DFT results

crystal & space group & functional & remark & mixing energy relative to AuInO2 and AuSbO2 in the R-3m structure [meV per atom] \\
\hline
Au4InO8Sb3 & R-3m, rhombohedral & DFT (r2SCAN) & doubtful: the cell and its end members may not have kept one structure & -12.32 \\